DFT results

At the r2SCAN+rVV10 level, PtRb2As2 [Cmcm] shows a volume of 29.9 Å³ per atom. According to DFT-PBEsol, ZrHfNaTe3 [R3m] has a volume of 25.3 Å³ per atom. According to r2SCAN+rVV10, HoCs3S3 [C2/m] has a formation energy of -1.73 eV per atom. According to r2SCAN+rVV10, TbO(OH) [P21/m] (remark: 4f levels left out) has a calculated least direct gap of 4.65 eV.